Simulation summary

- AlCu₂Ni in P3m1, No. 156: EAM (force field) bulk modulus B0 73 GPa
- (11-20) Cd₂AsCl surface in P3m1, No. 156, slab thickness = 6.6 Å: r2SCAN theoretical minimum direct energy gap 1.315 eV
- Sn₃N₂P₂ in P2₁/m, No. 11: PBEsol DOS near EF (about ±0.4 eV) 0.070 states/eV per atom
- CdZnCl4 in P2/m, sheet, 1 layer: PBE0@PBE theoretical minimum direct energy gap 6.225 eV